First-principles data

According to DFT (r2SCAN), neutral V_O in rhombohedral CdNi₂TeO₆ in R3 (O-rich) has an E_form of 2.86 eV. At the r²SCAN+rVV10 level, a neutral Te vacancy in MgBeTe2 in I-42d (Te-rich) shows an E_form of 4.01 eV. At the DFT (r2SCAN) level, a neutral Se vacancy in BiCu3Se4 in I-42m (Se-rich) shows an E_form of 0.78 eV. According to DFT (r2SCAN), neutral V_Te in tetragonal In₂GeTe in I4̄2d (Te-rich) has an E_form of 2.85 eV. At the DFT (r2SCAN) level, a neutral N vacancy in SrCoN in P42/mmc (N-rich) shows an E_form of 4.06 eV. According to DFT (r2SCAN), neutral V_S in tetragonal Cu₂BeGeS₄ in I4̄2m (S-rich) has an E_form of 2.29 eV. According to DFT (r2SCAN), a neutral N vacancy in MgHf3N4 in C2/m (N-rich) has an E_form of 4.21 eV. At the DFT (r2SCAN) level, neutral V_Y in orthorhombic YPtSi in Pnma (Y-rich) shows an E_form of 4.10 eV. At the DFT (r2SCAN) level, a neutral O vacancy in SnNbO4 in C2/c (O-rich) shows an E_form of 3.98 eV. According to r²SCAN+U, neutral V_O in perovskite HoCrO₃ (O-rich) has an E_form of 5.86 eV. At the r²SCAN+rVV10 level, neutral V_B in calcite-type InBO₃ in R3̄c (B-rich) shows an E_form of 10.39 eV. According to r²SCAN+rVV10, neutral V_Fe in tetragonal Ca₂FeRuB₂ in P4̄m2 (Fe-rich) has an E_form of 2.04 eV. At the DFT (r2SCAN) level, neutral V_Cu in theta-CuAl₂ (Cu-rich) shows an E_form of 1.13 eV. At the DFT (r2SCAN) level, a neutral N vacancy in YZr4N5 in C2/m (N-rich) shows an E_form of 3.67 eV. At the DFT (r2SCAN) level, neutral V_O in Bi₂Pt₂O₇ pyrochlore (O-rich) shows an E_form of 2.17 eV. At the DFT (r2SCAN) level, a neutral O vacancy in Sr2Ti2O5 in P4/mmm (O-rich) shows an E_form of 5.48 eV.